Crystal; Method; Remark; Result
I-42d AgGaTe2(110) on I-42d CuInTe2(110); hybrid DFT (HSE06); not checked against measurements; "valence band offset E_v(AgGaTe2) − E_v(CuInTe2) -0.19 eV; conduction band offset E_c(AgGaTe2) − E_c(CuInTe2) 0.04 eV"
Ibam Ba2ZnBi2(010) on F-43m BP(100); r2SCAN+rVV10 with HSE06 band edges; -; "valence band offset E_v(Ba2ZnBi2) − E_v(BP) 0.63 eV; conduction band offset E_c(Ba2ZnBi2) − E_c(BP) -1.29 eV"
YOF(0001) (R-3m)/Na3OCl(100) (Pm-3m) heterointerface; r2SCAN+rVV10 with HSE06 band edges; -; "valence band offset E_v(YOF) − E_v(Na3OCl) -1.21 eV; conduction band offset E_c(YOF) − E_c(Na3OCl) 1.78 eV"
AlInAs2(100) (P-4m2) [zincblende (110)]/InP(110) (F-43m) heterointerface; r2SCAN+rVV10; not checked against measurements; "valence band offset E_v(AlInAs2) − E_v(InP) 0.22 eV; conduction band offset E_c(AlInAs2) − E_c(InP) 0.30 eV"